First-principles data

Q: What does r²SCAN give for CoFe$_{14}$Mo (space group Cmmm, #65)?
A: The formation energy from the elements is 0.02 eV atom⁻¹.

Task: estimate the HSE06 result for Ca$_{16}$PN$_{8}$F$_{7}$ (space group P$\bar{1}$, #2).
Answer: formation energy from the elements -1.84 eV atom⁻¹